Simulation summary

crystal & symmetry & system & theory & remark & result \\
\hline
La_i in amorphous Nb$_{2}$O$_{5}$ & - & charge state +3, averaged over cells & r2SCAN & a learned potential made the glass & Bader charge of lanthanum (La) at the saddle point of the diffusion hop 2.23 e; total magnetic moment at the transition state of migration 0.0 μ_B; d$_{min}$(La–X), X = any atom, migration saddle point 2.29 Å; saddle-point strain energy of the amorphous network during migration 4.80 eV \\
ZrSi2 & Cmcm & La migration by the vacancy mechanism, on Si's site, paired with a vacancy of Si, axes c < a < b & r2SCAN & - & Bader charge of La in the lowest-energy configuration 0.94 e; m_La, lowest-energy state 0 μ_B; defect relaxation volume in the ground state 12.6 Å3; shortest La-Zr distance in the lowest-energy state 2.82 Å; shortest La-Si distance in the lowest-energy state 2.99 Å \\
an extra La atom in borosilicate glass with four B to 15 Si & - & charge +1, mean over cells & r2SCAN & the glass is a bond-switching model & Bader charge of La at the start of migration 2.24 e; total magnetic moment in the initial state of migration 0.0 μ_B; d$_{min}$(La–X), X = any atom, migration initial state 2.15 Å; network deformation energy of the glass in the initial configuration of the diffusion hop 8.94 eV \\
ruthenium aluminide & Pm$\bar{3}$m & La substituting for Ru (La$_{Ru}$) & r2SCAN & - & La Bader charge 0.74 e; magnetic moment on the La atom 0 μ_B; V$_{rel}$ 18.3 Å3; nearest La–Al separation 2.87 Å; nearest La–Ru separation 2.89 Å \\
molybdenum monocarbide & P$\bar{6}$m2 & La diffusion by exchange with a vacancy, Mo-site substitutional–vacancy pair, vacancy also on the Mo site & r2SCAN & - & Bader charge of La in the lowest-energy configuration 1.31 e; m_La, lowest-energy state 0 μ_B; defect relaxation volume in the ground state 6.3 Å3; shortest La-C distance in the lowest-energy state 2.30 Å; shortest La-Mo distance in the lowest-energy state 2.91 Å \\